Simulation summary

* Cu2Ga4S6IBr (P1), at 1.5 GPa: HSE06 lattice constant a 6.519 Å, lattice constant b 7.378 Å, lattice constant c 7.628 Å, density 4.398 g/cm³, mean distance to the nearest neighbour 2.293 Å, shortest distance from Ga to its first shell of neighbours 2.258 Å